DFT results

Formula	Symmetry	Case	Theory	Result
Ca2TiSiO6	No. 123	+1% uniaxial deformation along [110], cell otherwise fixed	GGA-PBEsol	strain energy per atom 1.040 meV per atom; σ (uniaxial, tension positive) 3.701 GPa
TiSiO4	No. 65	+2.4% [100] uniaxial strain	GGA-PBE	strain energy per atom 6.089 meV per atom; σ (uniaxial, tension positive) 8.876 GPa
lead tin selenide Pb4SnSe5	No. 139	+2.25% [100]/[001] shear strain	DFT-LDA	strain energy per atom 0.757 meV per atom; tangential stress 0.384 GPa
Co2Al5 intermetallic	No. 194	-3% isotropic strain within the (0001) plane	PET-OMAD-S (machine-learned potential)	strain energy per atom 20.54 meV per atom; half-trace of the in-plane stress tensor (compression negative) -8.532 GPa
Ruddlesden-Popper Sr2HfO4	I4/mmm	-1.6% biaxial strain in the (100) plane	GGA-PBE	strain energy per atom 7.780 meV per atom; half-trace of the in-plane stress tensor (compression negative) -4.970 GPa
Sc2Ge2Se2S3	No. 156	+0.5% isotropic strain within the (0001) plane	r²SCAN+rVV10	strain energy per atom 0.441 meV per atom; half-trace of the in-plane stress tensor (compression negative) 0.647 GPa
SnSi2Ge3	No. 119	+3% isotropic strain within the (001) plane	PET-OMat-S (machine-learned potential)	strain energy per atom 12.87 meV per atom; half-trace of the in-plane stress tensor (compression negative) 2.770 GPa
indium fluoride InF3	No. 221	(001) plane strained biaxially by -3.6%, remaining dimensions unchanged	DFT-LDA	strain energy per atom 44.85 meV per atom; half-trace of the in-plane stress tensor (compression negative) -12.75 GPa
wurtzite BP	-	+1% isotropic strain within the (0001) plane	GGA-PBE	strain energy per atom 3.222 meV per atom; half-trace of the in-plane stress tensor (compression negative) 4.369 GPa
Pb3S2Se	No. 71	+0.75% [100] uniaxial strain	optB88-vdW	strain energy per atom 0.306 meV per atom; σ (uniaxial, tension positive) 0.452 GPa
Co6HfZr2Si6	C2/m	+1% biaxial strain in the (100) plane	SevenNet-l3i5 (machine-learned potential)	strain energy per atom 2.018 meV per atom; half-trace of the in-plane stress tensor (compression negative) 2.380 GPa
Sn3S5Se	No. 156	-1.5% isotropic strain within the (0001) plane	PET-OMAD-S+D3(BJ) (machine-learned potential)	strain energy per atom 4.390 meV per atom; half-trace of the in-plane stress tensor (compression negative) -2.226 GPa
strontium hafnium titanium oxide Sr2HfTiO6	No. 38	-0.75% isotropic strain within the (001) plane	MACE-MPA-0 (machine-learned potential)	strain energy per atom 1.470 meV per atom; half-trace of the in-plane stress tensor (compression negative) -2.368 GPa
PbSiP2	R3m	-1.6% biaxial strain in the (0001) plane	PBE+D3(BJ)	strain energy per atom 4.242 meV per atom; half-trace of the in-plane stress tensor (compression negative) -1.679 GPa
magnesium zinc oxide MgZnO2	No. 6	-2% isotropic strain within the (010) plane	rigid-ion Morse (force field)	strain energy per atom 3.374 meV per atom; half-trace of the in-plane stress tensor (compression negative) -2.091 GPa
hafnium niobium molybdenum nitride HfNb2Mo3N6	No. 156	+3% [1-100] uniaxial strain	PET-MAD-S 1.6 (machine-learned potential)	strain energy per atom 9.973 meV per atom; σ (uniaxial, tension positive) 9.804 GPa